Calculated properties

Task: estimate the HSE06-D3(BJ)//r2SCAN+rVV10 result for the etch step (*O)2SiF2 + F(g) → (*O)SiF3 + *O• (F• breaking the Si-O back bond, from the Si side) on (0001) surface of α-quartz SiO₂ with 9.7 F per nm² (surface unit cell of 1.44 nm²) (remark: not checked against measurements).
Answer: adsorption energy before reaction (negative if bound) -0.05 eV, reaction energy (from the separated reactants to the product) -0.45 eV and reaction energy (from the separated reactants to the product, at the best site found) -0.68 eV